Relaxed structures from a DFT study of N on O's site next to N on O's site in HfO2 (Pca21); at a 3-fold site of O

They can include metastable forms, forms that only their symmetry keeps from distorting, and reference structures, such as a clean host or a free molecule. Many lattices were held, and may come from another functional. Learned potentials proposed many of the starting structures, and made any amorphous part.

A supercell with the defect (32 Hf, 2 N and 62 O atoms, charge +1, net moment 1 μB), relaxed in r2SCAN:
96
Lattice="10.4922 0 0 0 5.0301 10.1176 5.2461 -10.0602 0" pbc="T T T"
Hf 5.42 -8.893 0.008
Hf 8.033 -6.209 0.005
Hf 13.285 -6.19 0.004
Hf 10.672 -3.877 0.014
Hf 2.801 -1.162 0.019
Hf 8.032 -1.191 0.002
O 6.668 -0.15 1.226
O 4.016 0.254 1.249
O 6.638 -5.223 1.257
O 11.895 -5.213 1.266
O 4.032 -4.811 1.265
O 9.26 -4.83 1.266
O 1.408 -0.2 1.294
O 9.273 0.2 1.276
O 6.011 -2.826 1.667
O 5.955 -7.902 1.846
O 11.205 -7.861 1.784
O 8.56 -7.182 1.839
O 13.828 -7.157 1.827
O 11.21 -2.858 1.832
O 8.576 -2.167 1.813
O 3.387 -2.151 1.851
Hf 5.176 -1.117 2.409
Hf 5.078 -6.195 2.518
Hf 10.321 -6.19 2.523
Hf 7.674 -3.865 2.49
Hf 12.961 -3.839 2.522
Hf 10.313 -1.164 2.521
Hf 2.461 1.16 2.547
Hf 7.709 1.208 2.518
O 6.483 -0.071 3.734
O 6.509 -5.268 3.796
O 11.705 -5.198 3.796
O 3.847 -4.818 3.826
O 9.067 -4.797 3.802
O 1.18 -0.19 3.821
O 3.85 0.013 3.8
O 9.103 0.239 3.795
N 5.435 -2.318 4.187
O 9.787 -7.22 4.31
O 12.494 -2.835 4.346
N 6.767 -2.66 4.29
O 9.719 -2.187 4.334
O 12.418 -7.87 4.351
O 15.062 -7.145 4.371
O 1.957 2.115 4.39
Hf 8.074 -6.218 5.051
Hf 13.262 -6.211 5.078
Hf 10.668 -3.853 5.06
Hf 2.679 -1.1 5.126
Hf 8.065 -1.101 5.051
Hf 5.409 1.159 5.056
Hf 10.647 1.212 5.066
Hf 5.399 -4.116 5.189
O 11.887 -5.215 6.324
O 9.289 -4.839 6.312
O 6.616 -0.227 6.299
O 11.867 -0.177 6.346
O 4.002 0.184 6.319
O 9.262 0.197 6.321
O 6.684 -5.3 6.366
O 14.474 -4.919 6.411
O 3.369 -2.217 6.771
O 11.21 -2.836 6.853
O 8.552 -2.168 6.853
O 0.691 2.142 6.913
O 5.94 2.151 6.855
O 8.569 2.825 6.881
O 3.338 2.858 6.87
O 5.908 -2.965 6.986
Hf 10.323 -6.207 7.588
Hf 7.699 -3.859 7.609
Hf 12.941 -3.869 7.6
Hf 5.074 -1.212 7.584
Hf 10.297 -1.168 7.601
Hf 2.459 1.194 7.614
Hf 7.681 1.152 7.58
Hf 10.311 3.803 7.666
O 11.707 -5.216 8.842
O 9.093 -4.844 8.849
O 6.469 -0.223 8.839
O 3.84 0.172 8.84
O 6.471 -5.243 8.886
O 14.324 -4.846 8.887
O 11.709 -0.196 8.855
O 9.085 0.194 8.854
O 7.183 -2.884 9.438
O 12.413 -2.844 9.378
O 4.537 -2.17 9.413
O 9.777 -2.158 9.39
O 1.93 2.162 9.428
O 7.167 2.162 9.352
O 4.534 2.864 9.393
O 9.791 2.855 9.447
Hf 10.664 -3.834 10.092
Hf 5.418 1.165 10.077

A supercell with the defect (32 Hf, 2 N and 62 O atoms, charge +1, net moment 1 μB), relaxed in HSE06:
96
Lattice="10.4922 0 0 0 5.0301 10.1176 5.2461 -10.0602 0" pbc="T T T"
Hf 5.416 -8.889 0.017
Hf 8.031 -6.213 0.012
Hf 13.283 -6.194 0.01
Hf 10.671 -3.873 0.024
Hf 2.799 -1.164 0.024
Hf 8.029 -1.196 0.01
O 6.674 -0.143 1.23
O 4.024 0.247 1.25
O 6.65 -5.211 1.261
O 11.907 -5.202 1.271
O 4.043 -4.823 1.27
O 9.272 -4.842 1.27
O 1.418 -0.191 1.299
O 9.282 0.188 1.281
O 6.025 -2.813 1.655
O 5.963 -7.892 1.834
O 11.214 -7.851 1.771
O 8.568 -7.193 1.828
O 13.838 -7.171 1.813
O 11.22 -2.847 1.821
O 3.398 -2.163 1.836
O 8.588 -2.18 1.802
Hf 5.178 -1.116 2.41
Hf 5.077 -6.199 2.525
Hf 10.322 -6.195 2.531
Hf 7.677 -3.864 2.497
Hf 12.963 -3.835 2.529
Hf 10.313 -1.168 2.529
Hf 7.707 1.211 2.528
Hf 2.461 1.164 2.552
O 6.469 -0.063 3.737
O 6.499 -5.266 3.8
O 11.694 -5.186 3.799
O 3.839 -4.826 3.833
O 9.058 -4.811 3.804
O 1.167 -0.179 3.827
O 3.837 -0.003 3.8
O 9.089 0.226 3.801
N 5.453 -2.332 4.169
O 12.408 -7.857 4.336
O 9.777 -7.233 4.299
O 12.491 -2.821 4.332
N 6.773 -2.662 4.283
O 9.714 -2.198 4.324
O 15.05 -7.159 4.356
O 1.947 2.123 4.379
Hf 8.073 -6.222 5.057
Hf 13.263 -6.214 5.086
Hf 10.667 -3.851 5.068
Hf 2.669 -1.097 5.136
Hf 8.067 -1.107 5.062
Hf 5.41 1.163 5.064
Hf 10.644 1.217 5.074
Hf 5.405 -4.11 5.194
O 11.901 -5.202 6.327
O 9.303 -4.851 6.313
O 6.628 -0.215 6.302
O 4.01 0.175 6.32
O 9.272 0.186 6.326
O 6.697 -5.284 6.368
O 14.489 -4.929 6.415
O 11.875 -0.164 6.354
O 11.219 -2.823 6.839
O 3.378 -2.227 6.756
O 8.562 -2.178 6.844
O 5.949 2.164 6.842
O 0.7 2.157 6.9
O 3.346 2.848 6.86
O 8.578 2.814 6.867
O 5.918 -2.95 6.974
Hf 10.323 -6.209 7.595
Hf 7.697 -3.853 7.616
Hf 12.943 -3.864 7.605
Hf 5.071 -1.214 7.589
Hf 10.297 -1.17 7.61
Hf 2.457 1.201 7.623
Hf 7.681 1.156 7.588
Hf 10.31 3.799 7.675
O 11.694 -5.203 8.845
O 6.453 -0.211 8.843
O 3.826 0.163 8.845
O 6.455 -5.232 8.891
O 9.079 -4.855 8.851
O 14.308 -4.859 8.892
O 11.695 -0.183 8.862
O 9.07 0.182 8.859
O 7.156 2.175 9.338
O 7.171 -2.874 9.428
O 12.402 -2.832 9.364
O 4.525 -2.183 9.397
O 9.766 -2.17 9.379
O 1.918 2.176 9.416
O 9.778 2.842 9.434
O 4.524 2.854 9.381
Hf 10.663 -3.829 10.097
Hf 5.416 1.17 10.086

A supercell with the defect (32 Hf, 2 N and 62 O atoms, charge +1, net moment 1 μB), relaxed in PBEsol:
96
Lattice="10.4922 0 0 0 5.0301 10.1176 5.2461 -10.0602 0" pbc="T T T"
Hf 5.421 -8.894 0.005
Hf 8.033 -6.208 0.002
Hf 13.286 -6.19 0.002
Hf 10.674 -3.879 0.01
Hf 2.802 -1.161 0.017
Hf 8.033 -1.191 0
O 6.666 -0.151 1.228
O 6.637 -5.223 1.26
O 11.893 -5.215 1.27
O 4.032 -4.81 1.269
O 9.258 -4.827 1.27
O 1.406 -0.201 1.298
O 9.271 0.202 1.28
O 4.012 0.257 1.253
O 6.013 -2.829 1.669
O 5.956 -7.902 1.842
O 11.205 -7.864 1.783
O 8.56 -7.18 1.837
O 13.828 -7.155 1.826
O 11.21 -2.859 1.829
O 3.386 -2.15 1.847
O 8.577 -2.164 1.812
Hf 5.175 -1.118 2.407
Hf 5.076 -6.193 2.517
Hf 10.32 -6.19 2.521
Hf 7.677 -3.866 2.487
Hf 12.96 -3.839 2.519
Hf 10.313 -1.162 2.518
Hf 2.46 1.161 2.545
Hf 7.708 1.206 2.515
O 6.488 -0.079 3.739
O 6.511 -5.264 3.798
O 11.706 -5.201 3.801
O 3.844 -4.819 3.829
O 9.071 -4.795 3.806
O 1.182 -0.191 3.824
O 3.854 0.015 3.805
O 9.108 0.244 3.798
N 5.438 -2.325 4.178
O 12.418 -7.875 4.349
O 9.787 -7.219 4.309
O 12.493 -2.837 4.346
N 6.763 -2.655 4.29
O 9.718 -2.187 4.33
O 15.063 -7.14 4.371
O 1.957 2.116 4.387
Hf 8.075 -6.215 5.048
Hf 8.071 -1.098 5.048
Hf 13.261 -6.211 5.076
Hf 10.67 -3.854 5.058
Hf 2.681 -1.099 5.127
Hf 5.41 1.156 5.053
Hf 10.649 1.213 5.064
Hf 5.394 -4.119 5.189
O 11.884 -5.217 6.329
O 9.287 -4.837 6.315
O 6.615 -0.23 6.303
O 11.866 -0.177 6.35
O 4.001 0.185 6.324
O 9.262 0.2 6.325
O 6.682 -5.303 6.371
O 14.468 -4.917 6.417
O 3.366 -2.215 6.773
O 11.209 -2.838 6.851
O 8.554 -2.165 6.85
O 0.692 2.14 6.911
O 5.94 2.149 6.853
O 8.57 2.826 6.879
O 3.338 2.86 6.867
O 5.905 -2.966 6.983
Hf 10.321 -6.206 7.586
Hf 7.696 -3.859 7.603
Hf 12.937 -3.869 7.6
Hf 5.073 -1.212 7.581
Hf 10.295 -1.168 7.599
Hf 7.679 1.15 7.577
Hf 2.459 1.193 7.612
Hf 10.31 3.803 7.665
O 11.708 -5.218 8.847
O 6.469 -0.224 8.843
O 3.842 0.174 8.845
O 6.472 -5.244 8.89
O 9.093 -4.842 8.852
O 14.324 -4.845 8.892
O 11.711 -0.199 8.859
O 9.086 0.196 8.859
O 7.167 2.16 9.35
O 7.181 -2.885 9.433
O 12.412 -2.846 9.379
O 4.536 -2.169 9.411
O 9.776 -2.157 9.389
O 1.93 2.161 9.426
O 4.534 2.866 9.391
O 9.791 2.856 9.445
Hf 10.663 -3.836 10.09
Hf 5.419 1.164 10.075

A supercell with the defect (32 Hf, 2 N and 62 O atoms, charge +1, net moment 1 μB), relaxed in RPBE:
96
Lattice="10.4922 0 0 0 5.0301 10.1176 5.2461 -10.0602 0" pbc="T T T"
Hf 2.804 -1.162 0.01
O 6.656 -0.16 1.218
O 4.004 0.266 1.247
O 6.622 -5.238 1.251
O 11.877 -5.229 1.258
O 4.018 -4.794 1.256
O 9.242 -4.809 1.26
O 1.394 -0.213 1.285
O 9.259 0.218 1.267
O 5.989 -2.847 1.687
O 11.189 -7.878 1.804
O 13.81 -7.133 1.85
O 11.192 -2.877 1.849
O 8.554 -2.141 1.837
O 5.939 -7.92 1.865
O 8.544 -7.163 1.858
O 3.366 -2.131 1.875
Hf 5.171 -1.121 2.409
Hf 5.077 -6.191 2.509
Hf 10.318 -6.185 2.513
Hf 7.67 -3.863 2.483
Hf 12.959 -3.842 2.51
Hf 10.313 -1.16 2.509
Hf 2.461 1.158 2.537
Hf 7.711 1.207 2.504
O 6.504 -0.087 3.729
O 6.524 -5.27 3.789
O 11.718 -5.214 3.79
O 3.855 -4.808 3.813
O 9.078 -4.774 3.799
O 1.2 -0.208 3.81
O 3.871 0.038 3.797
O 9.124 0.258 3.785
N 5.411 -2.297 4.215
O 9.808 -7.197 4.33
N 6.747 -2.657 4.31
O 9.729 -2.173 4.346
O 15.085 -7.121 4.397
O 12.51 -2.86 4.368
O 1.977 2.098 4.406
O 7.191 2.166 4.373
Hf 8.076 -6.214 5.042
Hf 10.671 -3.855 5.05
Hf 8.065 -1.094 5.033
Hf 5.412 1.156 5.045
Hf 13.26 -6.209 5.067
Hf 2.698 -1.107 5.109
Hf 10.654 1.208 5.055
Hf 5.388 -4.121 5.178
O 11.868 -5.233 6.318
O 9.271 -4.823 6.307
O 6.604 -0.244 6.294
O 11.861 -0.2 6.331
O 3.995 0.194 6.313
O 9.251 0.213 6.312
O 6.668 -5.32 6.361
O 14.452 -4.905 6.405
O 3.358 -2.203 6.79
O 11.194 -2.858 6.872
O 8.537 -2.152 6.861
O 5.924 2.131 6.876
O 11.169 2.117 6.933
O 8.554 2.845 6.903
O 3.325 2.873 6.886
O 5.89 -2.988 7.007
Hf 10.323 -6.205 7.579
Hf 7.7 -3.864 7.597
Hf 12.937 -3.871 7.593
Hf 5.079 -1.213 7.575
Hf 10.295 -1.167 7.588
Hf 7.681 1.148 7.57
Hf 2.462 1.185 7.599
Hf 10.312 3.804 7.655
O 11.725 -5.234 8.838
O 9.111 -4.828 8.844
O 6.489 -0.241 8.834
O 11.729 -0.215 8.843
O 3.86 0.184 8.831
O 9.104 0.211 8.847
O 6.491 -5.261 8.878
O 14.342 -4.83 8.879
O 12.431 -2.863 9.399
O 4.555 -2.15 9.436
O 9.794 -2.138 9.407
O 1.952 2.138 9.448
O 7.187 2.142 9.373
O 4.552 2.883 9.412
O 7.202 -2.903 9.454
O 9.812 2.876 9.468
Hf 5.424 -3.866 10.113
Hf 10.665 -3.839 10.084
Hf 8.035 -1.174 10.113
Hf 13.288 -1.156 10.112
Hf 10.675 1.148 10.116
Hf 5.421 1.16 10.065
Hf 8.034 3.845 10.108
